Computed values

At the DFT (PBEsol) level, the band of the rock of CH3 bonded to N (the 2nd highest in wavenumber of 3 such; 3 modes per cell) at the reacting site after the step Ge-O-H* + Hf(NMe2)4 → Ge-O-Hf(NMe2)3* + HNMe2 (earlier: GeCl4 binds at O-H and loses Cl as HCl, then H2O replaces the grafted group's Cl with OH, releasing HCl (three times)) on low-cristobalite SiO2(101) (single-silanol coverage: 4.9 nm⁻²) (1.6 nm² supercell) (remark: not checked against measurements; the product may have lower forms) shows an I_IR per cell (E ⊥ surface) of 6.8 km/mol.
According to DFT (PBEsol), the band of the antisymmetric Si-C stretch of CH3 bonded to Si (mixed with the rock of CH3 bonded to Si; the lower in wavenumber of 2 such; one mode per cell) at the reacting site after the step SiMe3Cl → SiMe3* + Cl* on unpassivated Si(100) reconstructed into asymmetric dimers with p(2×2) periodicity (1.2 nm² supercell) (remark: not checked against measurements; the product may have lower forms) has an I_IR per cell (E ⊥ surface) of 0.2 km/mol.
According to rev-vdW-DF2, the band of the bend of OH bonded to three Al (the higher in wavenumber of 2 such; one mode per cell) at the reacting site after the step O-SiMe3* + Al2Me6 → O-Al2Me5* + SiMe4 (earlier: SiMe3(NMe2) binds at O-H and loses NMe2 as HNMe2) on hydroxylated α-Al2O3(0001), with 15.3 bridging OH per nm² (1.4 nm² cell) (remark: not checked against measurements; the product may have lower forms) has an I_IR per cell (E ⊥ surface) of 23 km/mol.
At the rev-vdW-DF2 level, the band of the antisymmetric Mo-O stretch of O bonded to three Mo (the lower in wavenumber of 2 such; one mode per cell) at the reacting site after the step OH* → O* + H* (earlier: OH is adsorbed alone) on Mo(110) (clean) (1.1 nm² supercell) (remark: not checked against measurements; the product may have lower forms) shows an I_IR per cell (E ⊥ surface) of 0.1 km/mol.
At the r2SCAN+rVV10 level, the band of the Si-N stretch of NH2 bonded to Si (mixed with the motion of the slab's own bonds; 6 modes per cell) on a-Si3N4 with NH2 and NH surface densities of 4.3 and 4.3 nm⁻² (1.2 nm² supercell) (remark: not checked against measurements; one small patch, and a learned potential made the glass) shows an I_IR per cell (E ⊥ surface) of 120 km/mol.
According to DFT (PBEsol), the band of the bend of OH bonded to Hf and In (the lower in wavenumber of 2 such; one mode per cell) at the reacting site before the step O-H* + O-HfCl3* → (O)2HfCl2* + HCl (earlier: HfCl4 binds at O-H and loses Cl as HCl) on amorphous InGaZnO4 surface with 6.9 OH groups per nm² (1.2 nm² supercell) (remark: not checked against measurements; one small patch, and a learned potential made the glass; rough, from few k-points) has an infrared band strength per cell, summed over the two in-plane axes of 24 km/mol.
According to DFT (PBEsol), the band of the antisymmetric deformation of CH3 bonded to S (2 modes per cell) at the reacting site after the step OH* + MeSO3H → O3SMe* + H2O on hydroxylated (-111) face of monoclinic-phase HfO2 with singly coordinated OH at 2.3 nm⁻² and bridging OH at 2.3 nm⁻² (1.3 nm² supercell) (remark: not checked against measurements; the product may have lower forms; rough, from few k-points) has an infrared band strength per cell, summed over the two in-plane axes of 5.3 km/mol.